Computed values

At the r²SCAN level, S trapped at a vacancy in tantalum (Ta) (space group Im$\bar{3}$m) (S next to 5 Ta) (remark: not checked against measurements) shows an interstitial S–vacancy binding energy without zero-point correction (positive = attractive) of 2.56 eV and an interstitial S–vacancy binding energy including zero-point energy (positive = attractive) of 2.60 eV.